Calculated properties

the reaction Ni(EtCp)2(g) + Si2H6(g) → NiSi2(s) + 2 cyclo[C(CCH2)CHCHCHCH](g) + 6 H2(g) / RPBE//rev-vdW-DF2 (remark: this method missed its lab check, putting depositions too far uphill) / ΔE_rxn (electronic): 3.60 eV / free energy change of the reaction at 200 °C, 1 bar of each gas: -0.83 eV / free energy change of the reaction at 300 °C, 1 bar of each gas: -1.57 eV / free energy change of the reaction at 400 °C, 1 bar of each gas: -2.32 eV
reaction Ru(C6H6)(chd)(g) + 12 (CH3)2NNH2(g) → Ru(s) + 12 CH3NCH2(g) + 12 HCN(g) + 19 H2(g), chd: 1,3-cyclohexadiene / RPBE//rev-vdW-DF2 (remark: this method missed its lab check, putting depositions too far uphill) / ΔE_rxn (electronic): 15.95 eV / free energy change of the reaction at 200 °C, 1 bar of each gas: -10.75 eV / free energy change of the reaction at 300 °C, 1 bar of each gas: -15.14 eV / free energy change of the reaction at 400 °C, 1 bar of each gas: -19.60 eV
reaction Co(acac)2(g) + 2 SiH3CH3(g) → CoSi2(s) + 2 C2H4(g) + 2 C2H2(g) + 4 CO(g) + 7 H2(g), acac: acetylacetonate / rev-vdW-DF2 (remark: this method missed its lab check, putting depositions too far uphill) / ΔE_rxn (electronic): 11.06 eV / free energy change of the reaction at 200 °C, 1 bar of each gas: 1.68 eV / free energy change of the reaction at 300 °C, 1 bar of each gas: 0.04 eV / free energy change of the reaction at 400 °C, 1 bar of each gas: -1.62 eV
the reaction Ir(MeCp)(cod)(g) + 75/2 N2O(g) → Ir(s) + 14 CO2(g) + 75/2 N2(g) + 19/2 H2O(g), cod: 1,5-cyclooctadiene / optB88-vdW//rev-vdW-DF2 (remark: this method missed its lab check, putting depositions too far uphill) / ΔE_rxn (electronic): -91.60 eV / free energy change of the reaction at 200 °C, 1 bar of each gas: -109.68 eV / free energy change of the reaction at 300 °C, 1 bar of each gas: -113.10 eV / free energy change of the reaction at 400 °C, 1 bar of each gas: -116.58 eV
the reaction 2 MoO2Br2(g) + SiH(CH3)3(g) → Mo(s) + MoOBr2(g) + SiBr2(g) + 3 CO(g) + 5 H2(g) / rev-vdW-DF2 (remark: this method missed its lab check, putting depositions too far uphill) / ΔE_rxn (electronic): 9.54 eV / free energy change of the reaction at 200 °C, 1 bar of each gas: 4.00 eV / free energy change of the reaction at 300 °C, 1 bar of each gas: 3.05 eV / free energy change of the reaction at 400 °C, 1 bar of each gas: 2.10 eV
reaction 1/2 [Cu(Me-amd)]2(g) → Cu(s) + CH3CHNCH3(g) + HCN(g) + 1/2 H2(g), Me-amd: N,N'-dimethylacetamidinate / r2SCAN+rVV10//rev-vdW-DF2 (remark: this method missed its lab check, putting depositions too far uphill) / ΔE_rxn (electronic): 1.47 eV / free energy change of the reaction at 200 °C, 1 bar of each gas: -0.28 eV / free energy change of the reaction at 300 °C, 1 bar of each gas: -0.60 eV / free energy change of the reaction at 400 °C, 1 bar of each gas: -0.91 eV
reaction 6 Al(CH3CH(CH2)CH3)3(g) + Ru(chd)(CO)3(g) → RuAl6(s) + C6H6(g) + 9 CH3CH(CH3)CH3(g) + 9 CH3C(CH2)CH3(g) + 3 CO(g) + H2(g), chd: 1,3-cyclohexadiene / rev-vdW-DF2 (remark: this method missed its lab check, putting depositions too far uphill) / ΔE_rxn (electronic): 0.25 eV / free energy change of the reaction at 200 °C, 1 bar of each gas: -11.84 eV / free energy change of the reaction at 300 °C, 1 bar of each gas: -14.16 eV / free energy change of the reaction at 400 °C, 1 bar of each gas: -16.46 eV
reaction Rh(C2H4)2(acac)(g) + 23/4 O2(g) → Rh(s) + 2 C2H4(g) + 5 CO2(g) + 7/2 H2O(g), acac: acetylacetonate / rev-vdW-DF2 (remark: this method missed its lab check, putting depositions too far uphill) / ΔE_rxn (electronic): -23.35 eV / free energy change of the reaction at 200 °C, 1 bar of each gas: -25.87 eV / free energy change of the reaction at 300 °C, 1 bar of each gas: -26.39 eV / free energy change of the reaction at 400 °C, 1 bar of each gas: -26.90 eV